Computed values

DFT-r2SCAN run on Ag2Al3(10-11) surface (space group R-3m, rhombohedral), 10.2 Å slab finished: work function = 4.27 eV
DFT (LDA) run on Sc3Ir2Co (space group P-3m1, trigonal) finished: density of states within about 0.4 eV of the Fermi level = 0.400 states/eV per atom, largest spin moment on one atom = 0.018 μB
DFT-HSE06 run on TaMoS3Te (space group Imm2, orthorhombic), neutral antisite Ta on the Mo sublattice (TaMo), 24-atom host supercell, chemical potentials taken from the elemental phases (remark: doubtful: it includes the strain energy of another functional's geometry) finished: defect formation energy = -1.20 eV
r²SCAN+rVV10 run on CdMnBr4 (space group R-3m, rhombohedral), neutral Cd vacancy defect (VCd), supercell of 24 atoms (remark: doubtful: the moment doesn't fit the electron count, so bands are partly filled on this k-mesh) finished: net spin moment of the cell = 21.12 μB, largest spin moment on one atom = 4.487 μB
DFT-PBEsol run on ZrTiSn (space group P-62m), (10-10) surface, 19.3 Å film finished: work function = 3.86 eV
optB88-vdW run on LaCu2Zn4 (space group I4/mmm, tetragonal), Ca dopant on a La site (CaLa), 1 of 4 replaced (remark: doubtful: it includes the strain energy of another functional's geometry) finished: substitution energy = -0.08 eV
DFT-PBEsol run on AgZn2GaO4(100) surface (space group I-42m, tetragonal), 9.6 Å slab finished: surface energy = 1.21 J/m²
DFT-PBEsol run on KPO2F2 (potassium difluorophosphate) (space group Pnma, orthorhombic), As dopant on a P site (AsP), 1 of 4 replaced finished: substitution energy = 3.94 eV
DFT-r2SCAN run on PbCdSn2Te4 (space group P2/m, monoclinic), neutral antisite Cd on the Pb sublattice (CdPb), supercell of 32 atoms finished: mean outward shift of the defect site's first shell of neighbours = -0.107 Å, largest shift of a host atom = 0.113 Å
DFT-HSE06 run on TiVAl2(100) surface (space group I4/mmm, tetragonal), 7.7 Å slab finished: calculated band gap = 0.00 eV
r²SCAN+rVV10 run on TiAl2 (space group I41/amd) finished: calculated band gap = 0.00 eV
DFT-HSE06 run on CmPd3(111) surface (space group Pm-3m, cubic), 4.7 Å slab (remark: not the ground state) finished: density of states within about 0.2 eV of the Fermi level = 0.283 states/eV per atom, spin polarisation near the Fermi level = 33.48 %, largest spin moment on one atom = 6.816 μB
DFT-HSE06 run on SrNiAl2 (space group R3m), (11-20) surface, 10.5 Å film finished: work function = 3.45 eV
DFT-PBEsol run on Ti6CuGa2 (space group P-62m), (10-10) surface, 12.6 Å film finished: calculated band gap = 0.00 eV
DFT-PBEsol run on Co3Ni5 (space group Cmmm, orthorhombic) finished: density of states within about 0.4 eV of the Fermi level = 1.235 states/eV per atom, spin polarisation near the Fermi level = -69.61 %, largest spin moment on one atom = 1.713 μB
DFT-r2SCAN run on RuCu8 (space group I4/mmm, tetragonal) finished: density of states within about 0.4 eV of the Fermi level = 0.678 states/eV per atom, shear modulus (Hill average) = 50.90 GPa, Young's modulus (Hill average) = 139.3 GPa, elastic constant C11 = 275.4 GPa, elastic constant C12 = 93.85 GPa, elastic constant C13 = 161.3 GPa
DFT-HSE06 run on MgBeZn2O4 (space group I-42m), Al substituting for Mg, 1 in 4 finished: calculated widest gap near the Fermi level = 3.533 eV, calculated gap between filled and empty levels = 0.000 eV
r²SCAN+rVV10 run on VIr3 (space group Pm-3m), Ru substituting for Ir, 1 in 24 finished: density of states within about 0.4 eV of the Fermi level = 0.582 states/eV per atom
BLYP run on BaAl2Se2Te2 (space group Cccm, orthorhombic) finished: calculated widest gap near the Fermi level = 2.418 eV, calculated gap between filled and empty levels = 2.418 eV
HISS+SOC run on NiAuSnSb (space group P3m1, trigonal) finished: calculated band gap = 0.00 eV
DFT (LDA) run on Al6PAs5 (space group Cm), (010) surface, 12.0 Å film (remark: doubtful: it includes the strain energy of another functional's geometry) finished: surface energy = 0.91 J/m²
DFT-PBEsol run on Pt2Cu(001) surface (space group Cmcm, orthorhombic), 5.8 Å slab finished: surface energy = 2.27 J/m²
DFT-PBEsol run on Ba3MnNb2O9 (barium manganese niobate) (space group P-3m1, trigonal), neutral Nb vacancy defect (VNb), supercell of 30 atoms finished: calculated widest gap near the Fermi level = 1.152 eV, calculated gap between filled and empty levels = 0.000 eV
DFT-PBEsol run on BaLaNiRuO6(100) surface (space group I-4, tetragonal), 5.5 Å slab finished: density of states within about 0.2 eV of the Fermi level = 0.313 states/eV per atom, spin polarisation near the Fermi level = 49.24 %, largest spin moment on one atom = 1.065 μB